Calculated properties

At the PBEsol on r2SCAN geometries level, La impurity in tantalum heminitride (P-31m) (Δμi ≤ 0 and vacancy E_f ≥ 0 as the only bounds on the rich limits, no limits from other compounds) (remark: the same calculation in r2SCAN missed its lab check) shows an activation energy for Ta-vacancy-mediated diffusion at equilibrium under Ta-rich conditions, referenced to the most stable site of 6.10 eV and a N-rich equilibrium activation enthalpy of diffusion via V_Ta, with its most stable site as the zero of energy of 4.52 eV. At the rev-vdW-DF2 level, the reaction Cu(cyclo[CH2CH2CHCHCH2CHCHCH])* → Cu* + cyclo[CH2CH2CHCHCH2CHCHCH]* on Al/Cu-terminated η2-CuAl(001) (axes b < c < a) (remark: the saddle has no imaginary mode on a rigid slab) shows a Cu-C separation at the saddle point for the dissociating bond of 2.22 angstrom, a net adsorbate charge at the transition state from Bader analysis of -2.05 e and a ZPE correction to Ea,fwd of -0.05 eV. According to r2SCAN+rVV10, the RuAl(110) surface carrying 12.0 adsorbed chlorine atoms per nm², with no adsorbates beforehand (periodic surface cell, 1.00 nm² in area) (remark: a rebuilt layer, which a real surface needn't reach; r2SCAN+rVV10's magnetism here may be an artefact) has a mean Bader charge of lifted surface Al bonded to 3 Cl from the added atoms, before modification of 1.72 e, an average Bader charge after modification on lifted surface Al bonded to 3 added Cl of 2.23 e, a ⟨d(Al–Ru)⟩ before modification (unbroken back bonds, lifted surface Al bound to 3 added Cl) of 2.578 angstrom and a mean d(Al–Ru) of intact back bonds after modification (lifted surface Al bearing 3 added Cl) of 2.671 angstrom. At the rev-vdW-DF2 level, the band of the symmetric C-H stretch of CH3 bonded to C (mixed with the symmetric C-H stretch of CH2 bonded to two C; one mode per cell) at the reacting site before the step O-H* + O-Si(nPr)Cl2* → (O)2Si(nPr)Cl* + HCl (earlier: Si(nPr)Cl3 binds at O-H and loses Cl as HCl) on amorphous SiO2 with 4.1 OH per nm² (1.5 nm² cell) (remark: not checked against measurements; one small patch, and a learned potential made the glass) shows a per-cell infrared absorption intensity for light polarized normal to the surface of 0.9 km/mol. At the DFT-r2SCAN level, B diffusion along the coherent interface of W(001) with TiN(001) (surface cell ratio 1:1, misorientation 0°, ε1 = 5.9% and ε2 = 5.9% in TiN) (remark: this method missed its lab check; an idealized interface) shows an Arrhenius activation energy for diffusion along [010], including any point-defect formation term of 2.39 eV, an Arrhenius activation energy for diffusion along [-100], including any point-defect formation term of 2.39 eV, a change in diffusion activation energy from bulk to boundary (direction of lowest activation energy) of 0.69 eV and an activation energy in the easiest direction minus the bulk value, plus the segregation energy of -0.87 eV. At the DFT-r2SCAN level, an O atom (bonded to 4 In; 3.92 Å from the defect) at interstitial H (charge -1; as H on metal; nearest metals In at 1.9 Å, In at 2.0 Å, Zn at 2.5 Å, In at 3.0 Å and In at 3.6 Å) in amorphous 10:1:1 indium-gallium-zinc oxide (remark: such values missed their lab check; a learned potential made the glass; usually not the lowest form at this charge) shows an electric quadrupole coupling constant C_Q of the O-17 nucleus of 2.76 MHz and an electric-field-gradient (EFG) asymmetry η of 0.77. According to DFT-r2SCAN, Mn substituting for Al at the Σ11 (113)[1-10] symmetric tilt grain boundary of L1₂ Al₃Sc (areal solute density 0.9 atoms/nm²) (remark: not checked against measurements; the functionals disagree on the sign) has an E_seg at the most stable site vs. the same site type in bulk Al₃Sc (negative if bound) of -0.08 eV. At the rev-vdW-DF2 level, the reaction AlHCl2* → AlCl2* + H* on Al/Cu-terminated θ-CuAl2(101) (remark: this method missed its lab check) shows a forward activation barrier from the adsorbed reactant of 0.19 eV and an ETS relative to the gas-phase reactant of -1.24 eV. According to r2SCAN molecular dynamics, the recoil ejection of GeCl from the surface of surface obtained by adding 0.8 HCl units per nm² to clean Ge(100) with p(2×2) dimer buckling (outward momentum normal to the surface imparted to the entire GeCl moiety, attached via 3 Ge–Ge bonds with its Ge lying 2.04 Å beneath the topmost atom, 1.28 nm² simulation cell, 0 K) (remark: this method missed its lab check on differences between elements' cohesive energies; a weaker kick sends it skimming sideways, and might free it in the end; the threshold for a recoil of one of its atoms alone could be quite different) has a minimum recoil energy for ejection of 6.54 eV and a threshold recoil energy as a multiple of the removal energy without relaxation of 1.35. According to RPBE at r2SCAN's lattice, a Be–vacancy defect pair (Be_Ga–V_As) in ZB gallium monoarsenide (charge 0, Cs symmetry, local vibrational mode: the 3rd highest of 3) has a harmonic wavenumber for a supercell of 64 lattice sites with single-k-point sampling of 294 cm⁻¹. According to ωB97X-D3(BJ), the gas-phase protolysis Hf(CH3O)3I + HI → Hf(CH3O)2I2 + CH3OH has a change in entropy from reactants to products at 298 K and 1 bar of 8.8 J/(mol K) and a ZPE correction to ΔH_rxn of 14.1 kJ mol⁻¹. At the DFT-HSE06 level, a Mn substitutional on Ga (Mn_Ga) in Al₃GaP₄ (P-43m) (atomically ordered alloy) shows a nearest-neighbour distance dNN of Mn (neighbour: P), charge +1 of 2.39 angstrom, a Mn off-site displacement, q = +1 of 0.03 angstrom, a nearest-neighbour distance dNN of Mn (neighbour: P), charge 0 of 2.41 angstrom, a Mn off-site displacement, q = 0 of 0.00 angstrom, a nearest-neighbour distance dNN of Mn (neighbour: P), charge -1 of 2.44 angstrom and a Mn off-site displacement, q = -1 of 0.00 angstrom. According to PBEsol on HSE06 geometries, an Al–Y defect pair (Al_La–Y_La) in A-lanthanum sesquioxide (charge +1, spin 1/2, about C1 symmetry, nucleus: La with 7 O at 2.37 to 2.87 Å, 2.58 Å from the atom with the most spin) (remark: a lower, rearranged state exists) has a local spin population from Voronoi analysis of -0.005 electrons. According to DFT-r2SCAN, an O atom (bonded to 2 In, 1 Ga and 1 Zn; 3.59 Å from the defect) at an O vacancy (charge +2; the missing O was bonded to 1 In and 2 Ga; nearest metals In at 1.9 Å, Ga at 2.5 Å, Ga at 2.6 Å, Ga at 3.0 Å and Ga at 3.3 Å) in amorphous In-Ga-Zn oxide (In:Ga:Zn = 2:3:1) (remark: such values missed their lab check; a learned potential made the glass) has an electric quadrupole coupling constant C_Q of the O-17 nucleus of 4.21 MHz and an electric-field-gradient (EFG) asymmetry η of 0.58. According to HSE06 on r2SCAN geometries, an In atom (bonded to 5 O; 3.46 Å from the defect) at an O vacancy with one H 2.2 Å away (charge -1; as H on metal; the missing O was bonded to 1 In, 1 Ga and 1 Zn; the metals nearest to the vacant site are In at 1.6 Å, Ga at 1.7 Å, Zn at 2.5 Å, Zn at 2.7 Å and Ga at 3.7 Å) in InGaZnO₄ in the amorphous phase (remark: such values missed their lab check, which had only other elements; a learned potential made the glass; metals trap two of the electrons, and in HSE06 such forms are almost never as stable as charge +1) has a ¹¹⁵In nuclear quadrupole coupling constant (C_Q) of 203 MHz. At the DFT-PBEsol level, barium and niobium co-doped HfO₂, antipolar orthorhombic phase (Pbca), at 3.12% and 6.25% of cation sites, respectively (0 GPa, Hf₂₉Nb₂BaO₆₄ quasirandom supercell, single configuration) (remark: not checked against measurements) shows a shortest cell edge in the pseudocubic setting of 5.007 angstrom, an intermediate pseudocubic lattice parameter of 5.066 angstrom and a longest pseudocubic lattice parameter of 5.233 angstrom.